DFT results

formula & space group & system & theory & remark & result & experiment \\
\hline
Fe$_3$Ni$_2$ & P4/mmm & - & PBEsol & - & DOS within ~0.2 eV of E$_F$ 0.719 states/eV per atom; spin polarization near E$_F$ -9.27 %; max. atomic spin moment m$_s$ 2.510 μ_B & Fe0.6Ni0.4 (alloy, Fm-3m): ordered moment 2.44 μB (polycrystal, for Fe, 298 K, disordered, neutron scattering) \\
RuNi$_3$SiGe & P-6m2 & - & PET-OMat-S (machine-learned potential) & - & cell volume per atom 12.2 A^3/atom & - \\
BaSrGa2F10 & C2 & - & r²SCAN & doubtful & directional harmonic mean hole mass ⟨1/m$_h$*⟩⁻¹ 8.375 m_0 & - \\
pyrite-type plumbic oxide & - & - & PET-OMat-S (machine-learned potential) & - & polycrystalline longitudinal sound velocity 4.556 km s⁻¹; S-wave velocity of the polycrystalline material 2.386 km s⁻¹; Θ$_D$ (elastic) 333.5 K & - \\
SiGe & Pmma & - & PET-OMat-S (machine-learned potential) & - & cell volume per atom 21.9 A^3/atom & - \\
A15 V3Si & Pm-3n & -0.75% uniaxial strain along [111] & PBEsol & - & calculated band-gap energy 0.00 eV & unstrained V3Si (Pm-3n): band gap 0 eV (a metal, no gap) \\
NbW4Cr5 & P4/mmm & - & PBEsol & - & single-crystal elastic constant C33 509.2 GPa; single-crystal elastic constant C44 99.06 GPa; isotropic Poisson ratio (VRH) 0.310; polycrystalline longitudinal sound velocity 5.818 km s⁻¹; S-wave velocity of the polycrystalline material 3.054 km s⁻¹; Θ$_D$ (elastic) 425.9 K & - \\
Sc$_5$AgS$_8$ & F-43m & (111) biaxial strain, ε = -1% & SevenNet-l3i5 (machine-learned potential) & - & E$_{strain}$ 1.465 meV per atom; average in-plane normal stress (+ tensile, − compressive) -1.065 GPa & - \\